Si<sub>2</sub>Se<sub>3</sub>S in No. 5
functional: r²SCAN
hole mass (harmonic mean over directions): 1.018 m_e
shear modulus (Hill average): 18.38 GPa
Young's modulus (Hill average): 44.58 GPa
highest zone-centre vibration of the computed cell: 503.1 cm⁻¹
energy of mixing from SiS2 and SiSe2 in the I-42d structure: 5.441 meV/atom
Poisson's ratio (Hill average): 0.213